First-principles data

the reaction AlCpCl* → Al(Cp)* + Cl* on Al-terminated γ-TiAl(110) was studied in rev-vdW-DF2, where its breaking Al-Cl bond distance at the TS equals 3.43 Å, its absolute value of the transition-state imaginary frequency, frozen slab equals 49 cm⁻¹, its net Bader charge of the adsorbate at the transition state equals -1.14 e and its ZPE correction to the forward barrier equals -0.01 eV.